Relaxed structures from a DFT study of interstitial H near the interface of SiO2 on Ge(001)

They can include metastable forms and reference structures, such as a clean host or a free molecule. Learned potentials proposed many of the starting structures, and made any amorphous part.

A periodic cell (Ge96H5O71Si30, charge -1), relaxed in r2SCAN:
202
Lattice="11.3532 0 0 0 11.3532 0 -0.0758 -0.4005 28.642" pbc="T T T"
O 11.312 5.849 0.36
O 5.657 11.238 0.404
Ge 9.81 10.092 0.678
Ge 6.878 6.872 0.818
H 10.138 1.758 0.904
Ge 10.272 4.509 0.87
Ge 6.703 1.137 1.1
Ge 1.938 1.845 1.093
Ge 3.59 3.694 1.099
Ge 4.497 10.086 1.071
Ge 1.177 6.818 1.21
Ge 11.082 2.488 1.916
Ge 8.408 5.512 2.183
Ge 11.194 8.602 2.199
Ge 5.606 8.348 2.338
Ge 8.449 11.291 2.336
Ge 2.841 -0.014 2.407
Ge 5.44 2.744 2.397
Ge 2.62 5.403 2.545
Ge 9.827 7.038 3.619
Ge 7.022 4.127 3.687
Ge 4.15 6.926 3.724
Ge 7.088 9.77 3.731
Ge 1.333 9.875 3.696
Ge 9.89 1.341 3.759
Ge 1.169 3.941 3.829
Ge 4.22 1.292 3.93
Ge 5.627 5.559 5.136
Ge 11.252 5.593 5.1
Ge 2.739 8.4 5.109
Ge 8.446 2.742 5.153
Ge 8.483 8.378 5.161
Ge 5.673 11.185 5.199
Ge 11.31 11.276 5.173
Ge 2.764 2.735 5.256
Ge 1.364 1.304 6.631
Ge 7.064 1.299 6.592
Ge 4.226 4.146 6.601
Ge 9.837 4.212 6.557
Ge 1.319 6.991 6.552
Ge 7.035 6.977 6.565
Ge 4.172 9.795 6.559
Ge 9.896 9.818 6.571
Ge 5.636 2.718 8.009
Ge 11.273 2.768 7.957
Ge 2.771 5.575 7.965
Ge 8.434 5.577 8.011
Ge 5.602 8.385 7.962
Ge 11.297 8.411 8.011
Ge 2.775 11.22 8.005
Ge 8.478 11.232 7.989
Ge 4.202 1.287 9.411
Ge 9.888 1.334 9.372
Ge 1.36 4.15 9.397
Ge 7.047 4.141 9.43
Ge 4.196 6.979 9.392
Ge 9.863 6.989 9.43
Ge 1.356 9.829 9.436
Ge 7.019 9.809 9.377
Ge 5.616 -0.14 10.817
Ge 11.289 -0.054 10.811
Ge 2.773 2.705 10.817
Ge 8.477 2.707 10.811
Ge 5.609 5.559 10.816
Ge 11.302 5.561 10.827
Ge 2.803 8.409 10.806
Ge 8.425 8.42 10.825
Ge 7.058 1.27 12.207
Ge 4.213 4.113 12.22
Ge 9.904 4.094 12.232
Ge 1.39 7.007 12.203
Ge 7.005 6.993 12.248
Ge 9.826 9.907 12.197
Ge 1.358 1.311 12.28
Ge 4.197 9.812 12.264
Ge 11.306 8.52 13.508
Ge 5.66 2.667 13.611
Ge 8.453 5.524 13.571
Ge 2.805 5.551 13.599
Ge 2.756 -0.145 13.69
Ge 8.412 -0.099 13.722
Ge 11.298 2.705 13.732
Ge 5.579 8.392 13.716
Ge 9.934 7.008 14.805
Ge 4.199 1.29 15.047
Ge 7.085 4.083 15.013
Ge 1.347 4.233 15.075
Ge 4.14 6.968 15.118
Ge 1.347 9.782 15.129
Ge 9.851 1.291 15.181
Ge 6.983 9.799 15.16
Ge 0.388 6.202 16.2
Ge 3.056 3.025 16.299
Ge 5.485 5.317 16.342
Ge 8.713 8.471 16.273
Ge 8.799 3.084 16.447
Ge 2.238 7.873 16.365
Ge 5.542 -0.098 16.541
Ge 11.014 10.931 16.523
H 9.873 4.157 16.613
O 4.227 4.209 16.927
O 9.967 9.551 16.863
O 6.661 0.985 17.389
O 2.439 2.329 17.823
O 6.459 5.702 17.791
O 10.871 6.074 17.758
O 8.296 7.644 17.773
H 2.521 8.194 17.83
O 4.592 10.464 17.847
O 8.385 2.73 18.148
O 5.738 8.138 18.096
O 11.268 0.018 18.235
Si 6.945 7.102 18.447
Si 7.061 1.941 18.632
O 1.289 4.523 18.723
Si 5.17 9.398 18.929
O 5.883 2.971 18.995
Si 2.207 3.26 19.117
Si 0.158 5.588 19.155
O 8.938 10.552 19.365
Si 10.543 10.732 19.54
O 3.56 3.875 19.719
O 6.38 10.02 19.777
O 0.83 6.862 19.899
O 4.053 8.847 19.943
O 11.097 9.253 19.882
O 7.305 1.107 19.989
O 10.392 4.885 20.068
O 7.242 7.043 20.057
Si 5.086 3.727 20.154
Si 7.63 10.903 20.239
O 1.541 2.401 20.314
O 5.589 5.215 20.443
O 10.826 0.357 20.797
Si 0.517 8.186 20.776
Si 6.866 5.885 21.138
O 9.54 2.626 21.206
O 8.06 4.806 21.236
Si 9.564 4.242 21.288
Si 3.42 8.377 21.347
O 1.883 8.872 21.321
O 3.374 6.753 21.482
O 5.179 2.978 21.589
O 1.67 4.533 21.814
O 7.865 10.644 21.809
Si 10.429 1.455 21.905
Si 1.606 2.889 21.862
O 11.063 7.688 22.096
Si 2.662 5.667 22.463
O 0.359 2.174 22.573
O 6.458 6.392 22.632
O 4.247 9.06 22.559
O 2.899 2.397 22.679
O 10.302 4.63 22.678
Si 4.259 3.245 22.898
O 9.659 0.699 23.11
O 3.858 4.803 23.146
Si 8.181 0.067 23.194
O 7.163 1.299 23.426
O 1.746 6.535 23.476
O 4.872 0.111 23.589
Si 0.352 7.378 23.559
Si 4.392 9.956 23.905
Si 9.878 5.145 24.145
O 8.287 5.316 24.084
O 5.056 2.689 24.165
Si 7.041 6.315 24.157
Si 5.787 1.257 24.267
O 0.644 8.792 24.259
O 10.64 6.54 24.425
O 7.99 10.361 24.393
O 7.579 7.783 24.535
O 2.947 10.076 24.584
O 5.529 9.335 24.884
Si 7.128 9.21 25.134
Si 1.678 9.418 25.316
O 10.19 4.12 25.35
O 6.088 5.746 25.359
O 6.088 1.007 25.841
O 8.286 2.453 26.091
O 0.879 10.529 26.174
O 2.237 8.241 26.279
Si 9.177 3.731 26.558
H 9.674 7.929 26.69
O 7.512 9.246 26.71
Si 6.866 2.073 26.793
O 5.992 3.458 26.834
Si 6.498 5.004 26.773
O 8.13 4.96 26.859
Si 8.646 8.479 27.603
Si 0.835 10.786 27.776
O 9.956 3.39 27.905
Si 2.495 8.324 27.874
O 1.701 0.762 28.072
O 5.899 5.765 28.077
O 3.979 8.866 28.191
O 7.192 1.509 28.251
H 3.889 3.658 28.311
O 10.713 10.896 28.4
O 2.198 6.897 28.534
O 1.469 9.447 28.483
O 8.032 7.348 28.553

A periodic cell (Ge96H5O71Si30, charge +1), relaxed in r2SCAN:
202
Lattice="11.3532 0 0 0 11.3532 0 -0.0758 -0.4005 28.642" pbc="T T T"
O 11.312 5.745 0.333
O 5.627 11.254 0.347
Ge 9.82 10.113 0.614
Ge 10.644 4.177 0.679
Ge 6.916 6.916 0.778
Ge 6.713 1.122 1.031
Ge 3.667 3.698 1.031
Ge 4.513 10.064 1.02
Ge 2.079 1.808 1.094
Ge 1.157 6.809 1.152
H 9.076 4.601 1.353
Ge 11.174 8.593 2.135
Ge 5.642 8.367 2.306
Ge 8.431 11.256 2.26
Ge 0.153 2.647 2.37
Ge 5.467 2.723 2.356
Ge 2.717 5.461 2.425
Ge 8.251 5.612 2.372
Ge 2.88 11.267 2.385
Ge 9.876 7.05 3.623
Ge 9.856 1.313 3.668
Ge 4.187 6.954 3.708
Ge 1.325 9.84 3.652
Ge 7.098 9.776 3.727
Ge 6.946 4.085 3.752
Ge 4.237 1.266 3.885
Ge 1.351 4.132 3.907
Ge 8.453 2.72 5.128
Ge 11.236 5.612 5.146
Ge 2.743 8.402 5.087
Ge 11.296 11.255 5.11
Ge 5.594 5.565 5.167
Ge 8.477 8.369 5.153
Ge 5.676 11.18 5.193
Ge 2.788 2.684 5.256
Ge 4.175 9.787 6.547
Ge 1.332 1.281 6.6
Ge 7.074 1.28 6.582
Ge 4.206 4.139 6.613
Ge 9.837 4.173 6.554
Ge 1.347 6.998 6.56
Ge 7.035 6.971 6.566
Ge 9.896 9.814 6.552
Ge 5.639 2.707 7.997
Ge 11.277 2.748 7.959
Ge 2.766 5.566 7.985
Ge 8.437 5.562 7.999
Ge 5.6 8.38 7.961
Ge 11.3 8.41 7.999
Ge 2.767 11.211 7.982
Ge 8.48 11.217 7.986
Ge 4.196 1.277 9.395
Ge 9.885 1.319 9.372
Ge 1.354 4.136 9.404
Ge 7.046 4.134 9.422
Ge 4.201 6.973 9.396
Ge 9.867 6.979 9.417
Ge 1.359 9.823 9.428
Ge 7.019 9.8 9.376
Ge 5.611 -0.147 10.809
Ge 11.289 -0.068 10.808
Ge 2.777 2.695 10.814
Ge 8.47 2.697 10.806
Ge 5.612 5.55 10.816
Ge 11.299 5.554 10.826
Ge 2.802 8.403 10.804
Ge 8.427 8.408 10.818
Ge 7.051 1.262 12.203
Ge 4.216 4.103 12.219
Ge 9.897 4.088 12.228
Ge 1.388 7 12.203
Ge 7.007 6.984 12.247
Ge 9.825 9.896 12.194
Ge 1.357 1.3 12.275
Ge 4.197 9.806 12.261
Ge 11.303 8.512 13.509
Ge 5.656 2.657 13.613
Ge 2.81 5.543 13.594
Ge 8.45 5.516 13.573
Ge 2.755 -0.153 13.688
Ge 8.411 -0.106 13.715
Ge 11.296 2.698 13.725
Ge 5.581 8.388 13.713
Ge 9.926 7.003 14.806
Ge 4.192 1.283 15.049
Ge 7.084 4.071 15.011
Ge 1.35 4.226 15.066
Ge 4.145 6.959 15.116
Ge 1.348 9.774 15.125
Ge 9.849 1.286 15.177
Ge 6.984 9.798 15.157
Ge 0.386 6.195 16.19
Ge 3.051 3.018 16.307
Ge 5.492 5.31 16.344
Ge 8.708 8.469 16.278
Ge 2.24 7.862 16.359
Ge 5.539 -0.103 16.54
Ge 8.798 3.078 16.451
Ge 11.02 10.929 16.521
H 9.874 4.15 16.609
O 9.978 9.543 16.837
O 4.22 4.214 16.912
O 6.645 1 17.37
O 10.86 6.069 17.736
O 2.435 2.33 17.828
O 6.486 5.691 17.775
O 8.281 7.67 17.783
H 2.525 8.183 17.823
O 4.594 10.443 17.829
O 8.374 2.724 18.142
O 5.704 8.098 18.111
O 11.289 0.015 18.224
Si 6.94 7.094 18.455
Si 7.041 1.944 18.627
O 1.278 4.524 18.704
Si 5.17 9.387 18.926
O 5.869 2.981 18.986
Si 2.198 3.269 19.12
Si 0.142 5.583 19.139
O 8.95 10.599 19.338
Si 10.555 10.742 19.534
O 3.551 3.894 19.711
O 6.412 9.998 19.732
O 0.805 6.858 19.886
O 11.074 9.249 19.865
O 7.271 1.105 19.981
O 10.371 4.871 20.036
O 4.057 8.885 19.965
Si 5.074 3.735 20.149
O 7.255 7.027 20.061
Si 7.635 10.906 20.215
O 1.536 2.423 20.327
O 5.584 5.222 20.436
O 10.855 0.354 20.796
Si 0.496 8.184 20.76
Si 6.869 5.868 21.137
O 9.545 2.612 21.2
O 8.052 4.778 21.238
Si 9.561 4.228 21.266
Si 3.4 8.387 21.346
O 1.861 8.872 21.302
O 3.376 6.762 21.465
O 5.165 2.99 21.587
O 1.666 4.553 21.836
O 7.868 10.636 21.785
Si 10.441 1.448 21.902
Si 1.602 2.907 21.877
O 11.052 7.691 22.091
Si 2.669 5.689 22.464
O 0.356 2.181 22.585
O 10.312 4.642 22.645
O 6.474 6.354 22.645
O 4.185 9.061 22.594
O 2.893 2.419 22.7
Si 4.255 3.265 22.901
O 9.66 0.687 23.101
Si 8.178 0.062 23.167
O 3.863 4.826 23.156
O 7.159 1.296 23.394
O 1.771 6.591 23.471
Si 0.364 7.408 23.546
O 4.853 0.121 23.566
Si 4.349 9.982 23.913
Si 9.925 5.148 24.117
O 8.336 5.325 24.121
Si 5.782 1.259 24.229
O 5.066 2.701 24.162
Si 7.07 6.301 24.158
O 0.606 8.841 24.243
O 10.684 6.537 24.428
O 7.965 10.364 24.378
O 7.549 7.789 24.532
O 2.91 10.155 24.617
O 5.49 9.358 24.895
Si 7.091 9.221 25.109
O 10.251 4.092 25.306
Si 1.621 9.488 25.3
O 6.176 5.707 25.4
O 6.094 0.983 25.807
O 8.326 2.388 26.026
O 0.801 10.571 26.201
O 2.176 8.3 26.259
Si 9.254 3.633 26.486
H 9.678 7.919 26.611
Si 6.908 2.021 26.742
O 7.494 9.239 26.695
O 6.054 3.413 26.847
Si 6.597 4.943 26.783
O 8.234 4.84 26.935
Si 8.664 8.479 27.529
O 10.118 3.144 27.773
Si 2.449 8.361 27.838
Si 0.811 10.854 27.795
O 1.676 0.842 28.073
O 5.988 5.71 28.09
O 7.274 1.451 28.2
H 3.937 3.646 28.235
O 3.955 8.834 28.172
O 2.124 6.919 28.464
O 8.114 7.358 28.546
O 1.462 9.506 28.485
O 10.747 -0.316 28.553

A periodic cell (Ge96H5O71Si30, charge -1), relaxed in r2SCAN:
202
Lattice="11.3532 0 0 0 11.3532 0 -0.0758 -0.4005 28.642" pbc="T T T"
O 8.082 8.027 0.194
H 8.886 3.736 0.382
O 11.021 5.682 0.422
O 5.546 11.196 0.402
Ge 10.393 3.999 0.479
Ge 9.858 10.129 0.661
Ge 7.164 6.715 0.964
Ge 6.667 1.057 1.065
Ge 3.668 3.673 1.083
Ge 0.949 6.687 1.133
Ge 4.534 9.936 1.14
Ge 2.077 1.786 1.161
Ge 11.122 8.553 2.21
Ge 0.073 2.691 2.254
Ge 8.405 11.231 2.298
Ge 5.505 2.753 2.395
Ge 8.671 5.342 2.377
Ge 2.638 5.455 2.404
Ge 5.71 8.217 2.359
Ge 2.895 11.237 2.444
Ge 9.833 1.365 3.644
Ge 6.973 4.223 3.737
Ge 4.105 6.953 3.722
Ge 9.742 7.108 3.719
Ge 1.281 9.85 3.675
Ge 7.054 9.761 3.769
Ge 4.226 1.306 3.906
Ge 1.248 4.132 3.868
Ge 11.233 -0.07 5.106
Ge 8.395 2.762 5.107
Ge 11.188 5.668 5.14
Ge 2.689 8.415 5.109
Ge 2.729 2.728 5.236
Ge 5.516 5.558 5.172
Ge 8.44 8.444 5.25
Ge 5.647 11.208 5.212
Ge 9.81 4.192 6.539
Ge 1.299 1.3 6.585
Ge 7.057 1.312 6.587
Ge 4.148 4.157 6.632
Ge 1.31 7.004 6.582
Ge 6.974 6.983 6.566
Ge 4.143 9.801 6.552
Ge 9.861 9.874 6.608
Ge 8.449 -0.08 8.025
Ge 5.603 2.725 7.994
Ge 11.249 2.773 7.951
Ge 2.728 5.588 8.012
Ge 8.401 5.578 7.986
Ge 5.567 8.396 7.972
Ge 11.269 8.434 8.011
Ge 2.735 11.232 7.976
Ge 4.165 1.296 9.393
Ge 9.86 1.367 9.391
Ge 1.316 4.159 9.414
Ge 7.014 4.155 9.417
Ge 4.169 6.999 9.409
Ge 9.828 6.999 9.413
Ge 1.331 9.848 9.432
Ge 6.986 9.826 9.381
Ge 5.581 -0.123 10.814
Ge 11.265 -0.035 10.807
Ge 2.751 2.719 10.812
Ge 8.443 2.737 10.819
Ge 5.59 5.577 10.814
Ge 11.259 5.577 10.831
Ge 2.776 8.434 10.812
Ge 8.399 8.434 10.817
Ge 7.03 1.286 12.205
Ge 4.198 4.125 12.212
Ge 9.867 4.12 12.245
Ge 1.361 7.025 12.198
Ge 6.985 7.009 12.245
Ge 9.801 9.927 12.187
Ge 1.337 1.326 12.276
Ge 4.172 9.832 12.269
Ge 11.28 8.545 13.498
Ge 5.638 2.683 13.613
Ge 8.424 5.549 13.583
Ge 2.794 5.569 13.583
Ge 2.736 -0.12 13.691
Ge 8.395 -0.079 13.72
Ge 11.275 2.722 13.725
Ge 5.567 8.412 13.709
Ge 9.913 7.034 14.798
Ge 7.066 4.092 15.018
Ge 4.181 1.307 15.054
Ge 1.341 4.245 15.054
Ge 4.138 6.98 15.105
Ge 1.329 9.801 15.115
Ge 9.84 1.308 15.189
Ge 6.974 9.812 15.156
Ge 0.398 6.233 16.146
Ge 3.037 3.043 16.304
Ge 5.471 5.329 16.344
Ge 2.239 7.896 16.336
Ge 8.703 8.49 16.284
Ge 5.536 -0.084 16.534
Ge 8.787 3.104 16.455
Ge 11.014 10.943 16.531
H 9.855 4.185 16.623
O 4.197 4.24 16.932
O 9.95 9.578 16.87
O 6.655 1.009 17.369
O 10.893 6.157 17.707
O 2.409 2.357 17.828
O 6.465 5.711 17.781
O 8.269 7.685 17.79
H 2.498 8.2 17.81
O 4.599 10.481 17.848
O 5.692 8.121 18.11
O -0.03 0.004 18.24
O 8.369 2.745 18.154
Si 6.925 7.112 18.455
Si 7.04 1.956 18.625
O 1.31 4.589 18.685
Si 5.179 9.415 18.929
O 5.857 2.984 18.978
Si 2.185 3.305 19.112
Si 0.134 5.614 19.099
O 8.972 10.642 19.351
Si 10.577 10.758 19.554
O 3.545 3.879 19.733
O 6.44 10.005 19.724
O 10.32 4.823 19.868
O 0.75 6.851 19.941
O 11.065 9.261 19.918
O 7.262 1.12 19.983
O 4.073 8.924 19.98
O 7.228 7.046 20.065
Si 5.074 3.734 20.151
Si 7.648 10.927 20.219
O 1.487 2.486 20.319
O 5.566 5.227 20.432
O 10.889 0.379 20.808
Si 0.493 8.193 20.806
Si 6.856 5.869 21.128
O 9.543 2.619 21.183
Si 9.551 4.237 21.152
O 8.034 4.767 21.157
O 1.88 8.872 21.303
Si 3.423 8.403 21.356
O 3.416 6.775 21.451
O 5.19 2.988 21.588
O 1.696 4.591 21.848
O 7.884 10.65 21.786
Si 10.452 1.476 21.904
Si 1.602 2.949 21.874
O 11.083 7.729 22.161
O 10.367 4.759 22.445
Si 2.719 5.711 22.467
O 0.356 2.229 22.587
O 6.478 6.335 22.644
O 4.207 9.069 22.606
O 2.903 2.433 22.666
Si 4.274 3.259 22.9
O 9.674 0.705 23.095
O 3.901 4.826 23.149
Si 8.193 0.076 23.172
O 7.173 1.314 23.375
O 1.854 6.636 23.477
O 4.881 0.115 23.589
Si 0.419 7.4 23.599
Si 4.375 9.976 23.94
Si 9.992 5.104 23.969
O 8.421 5.363 23.975
Si 7.144 6.298 24.14
Si 5.814 1.259 24.246
O 5.065 2.686 24.168
O 0.63 8.814 24.332
O 10.789 6.432 24.431
O 7.982 10.376 24.376
O 7.587 7.806 24.479
O 2.93 10.144 24.625
O 10.279 3.86 24.941
O 5.524 9.346 24.904
Si 7.132 9.214 25.117
O 6.356 5.665 25.424
Si 1.664 9.482 25.369
O 6.184 0.968 25.795
O 8.533 2.2 26.102
O 0.841 10.572 26.246
Si 9.524 3.477 26.323
O 2.256 8.313 26.31
O 7.539 9.218 26.69
Si 7.067 1.933 26.763
O 6.289 3.364 26.828
O 8.515 4.724 26.755
Si 6.875 4.878 26.779
H 9.56 7.706 26.765
O 10.682 3.191 27.399
Si 8.648 8.48 27.638
Si 2.38 8.277 27.918
Si 0.844 10.854 27.85
O 1.756 0.803 28.12
O 6.355 5.634 28.109
O 7.29 1.282 28.206
H 3.939 3.625 28.283
O 1.849 6.842 28.391
O 3.888 8.62 28.364
O 1.441 9.478 28.523
O 10.782 -0.283 28.601

A periodic cell (Ge96H5O71Si30, net moment 1 μB), relaxed in r2SCAN:
202
Lattice="11.3532 0 0 0 11.3532 0 -0.0758 -0.4005 28.642" pbc="T T T"
Ge 0.207 4.135 0.073
O 11.244 5.888 0.297
O 5.661 11.249 0.393
Ge 9.832 10.115 0.646
Ge 6.994 6.812 0.818
Ge 4.582 10.014 1.038
Ge 6.728 1.139 1.07
Ge 3.656 3.652 1.088
Ge 1.144 6.842 1.145
Ge 2.09 1.743 1.199
H 9.229 4.409 1.559
Ge 11.169 8.59 2.176
Ge 0.115 2.7 2.282
Ge 8.392 5.452 2.307
Ge 5.695 8.29 2.31
Ge 8.448 11.27 2.289
Ge 5.487 2.732 2.409
Ge 2.685 5.453 2.428
Ge 2.936 11.197 2.418
Ge 9.838 7.018 3.612
Ge 9.886 1.356 3.657
Ge 4.171 6.942 3.706
Ge 1.327 9.835 3.679
Ge 7.096 9.769 3.729
Ge 6.962 4.137 3.767
Ge 4.247 1.255 3.91
Ge 1.313 4.108 3.886
Ge 8.443 2.724 5.123
Ge 11.227 5.611 5.135
Ge 2.735 8.386 5.101
Ge 8.479 8.362 5.149
Ge 11.292 11.268 5.114
Ge 2.775 2.686 5.25
Ge 5.577 5.562 5.176
Ge 5.683 11.171 5.211
Ge 9.893 9.81 6.547
Ge 1.329 1.285 6.604
Ge 7.08 1.281 6.588
Ge 4.194 4.136 6.616
Ge 9.832 4.171 6.551
Ge 1.337 6.982 6.565
Ge 7.024 6.974 6.565
Ge 4.171 9.778 6.553
Ge 5.633 2.704 7.997
Ge 11.27 2.752 7.961
Ge 2.757 5.559 7.993
Ge 8.43 5.562 7.995
Ge 5.597 8.378 7.968
Ge 11.296 8.406 7.998
Ge 2.763 11.21 7.983
Ge 8.482 11.214 7.989
Ge 4.189 1.278 9.396
Ge 9.88 1.32 9.374
Ge 1.344 4.136 9.411
Ge 7.038 4.136 9.419
Ge 4.193 6.972 9.397
Ge 9.857 6.98 9.415
Ge 1.351 9.824 9.427
Ge 7.012 9.803 9.379
Ge 5.604 -0.144 10.812
Ge 11.283 -0.065 10.809
Ge 2.77 2.695 10.817
Ge 8.463 2.7 10.806
Ge 5.605 5.551 10.817
Ge 11.287 5.557 10.829
Ge 2.795 8.405 10.804
Ge 8.42 8.41 10.819
Ge 7.042 1.268 12.205
Ge 4.208 4.106 12.22
Ge 9.886 4.092 12.23
Ge 1.378 7.005 12.201
Ge 6.999 6.988 12.247
Ge 9.817 9.901 12.193
Ge 1.351 1.302 12.278
Ge 4.188 9.809 12.263
Ge 11.296 8.519 13.507
Ge 5.648 2.663 13.617
Ge 2.799 5.548 13.591
Ge 8.44 5.521 13.576
Ge 2.747 -0.148 13.692
Ge 8.401 -0.101 13.716
Ge 11.287 2.702 13.724
Ge 5.574 8.392 13.713
Ge 9.919 7.01 14.803
Ge 7.074 4.078 15.017
Ge 4.184 1.29 15.053
Ge 1.339 4.232 15.064
Ge 4.134 6.965 15.111
Ge 1.337 9.781 15.128
Ge 9.839 1.291 15.177
Ge 6.973 9.803 15.16
Ge 0.381 6.205 16.186
Ge 3.039 3.027 16.305
Ge 5.475 5.316 16.343
Ge 8.703 8.476 16.275
Ge 2.233 7.87 16.357
Ge 5.529 -0.095 16.545
Ge 8.79 3.083 16.453
Ge 11.007 10.937 16.524
H 9.867 4.154 16.615
O 4.21 4.216 16.923
O 9.963 9.554 16.854
O 6.639 1.002 17.382
O 10.861 6.097 17.739
O 2.41 2.344 17.827
O 6.459 5.707 17.78
O 8.274 7.666 17.777
H 2.514 8.184 17.824
O 4.582 10.466 17.848
O 8.37 2.73 18.149
O 5.703 8.128 18.103
O 11.266 0.034 18.23
Si 6.926 7.109 18.448
Si 7.038 1.95 18.634
O 1.284 4.557 18.711
Si 5.16 9.402 18.934
O 5.866 2.986 18.995
Si 2.182 3.284 19.119
Si 0.136 5.606 19.141
O 8.935 10.593 19.357
Si 10.539 10.759 19.541
O 3.54 3.881 19.722
O 6.392 10.014 19.757
O 0.786 6.875 19.908
O 11.078 9.274 19.877
O 7.27 1.115 19.991
O 10.358 4.878 20.019
O 4.051 8.88 19.97
O 7.23 7.051 20.056
Si 5.066 3.742 20.154
Si 7.623 10.915 20.234
O 1.5 2.446 20.321
O 5.564 5.235 20.429
O 10.828 0.379 20.801
Si 0.492 8.208 20.777
Si 6.846 5.89 21.13
O 9.521 2.636 21.208
O 8.035 4.804 21.22
Si 9.543 4.253 21.255
O 1.862 8.889 21.315
Si 3.399 8.398 21.359
O 3.363 6.773 21.48
O 5.165 3.009 21.598
O 1.65 4.57 21.836
O 7.856 10.65 21.804
Si 10.418 1.473 21.909
Si 1.582 2.925 21.872
O 11.045 7.732 22.11
Si 2.65 5.701 22.475
O 0.338 2.203 22.586
O 10.3 4.684 22.624
O 6.442 6.381 22.632
O 4.193 9.072 22.6
O 2.88 2.428 22.679
Si 4.24 3.274 22.903
O 9.642 0.711 23.109
Si 8.163 0.079 23.187
O 3.84 4.831 23.164
O 7.14 1.309 23.409
O 1.75 6.601 23.481
O 4.841 0.128 23.583
Si 0.347 7.429 23.567
Si 4.351 9.984 23.93
Si 9.894 5.171 24.101
O 8.305 5.345 24.077
Si 7.044 6.323 24.147
O 5.037 2.706 24.168
Si 5.765 1.27 24.252
O 0.601 8.85 24.281
O 10.655 6.556 24.428
O 7.963 10.38 24.397
O 7.543 7.806 24.514
O 2.91 10.141 24.626
O 5.495 9.366 24.909
Si 7.097 9.227 25.128
O 10.218 4.102 25.269
Si 1.628 9.486 25.337
O 6.139 5.733 25.378
O 6.076 1.004 25.826
O 8.301 2.412 26.039
O 0.832 10.582 26.236
O 2.184 8.292 26.284
Si 9.233 3.666 26.48
H 9.665 7.894 26.647
O 7.506 9.229 26.706
Si 6.887 2.05 26.764
O 6.032 3.443 26.836
Si 6.575 4.974 26.768
O 8.209 4.891 26.866
Si 8.669 8.478 27.57
O 10.094 3.227 27.757
Si 0.838 10.85 27.84
Si 2.49 8.371 27.863
O 1.71 0.825 28.14
O 6.002 5.747 28.081
O 3.99 8.887 28.145
O 7.234 1.48 28.22
H 3.935 3.585 28.288
O 2.216 6.939 28.523
O 1.478 9.492 28.51
O 10.764 -0.322 28.574
O 8.102 7.404 28.618
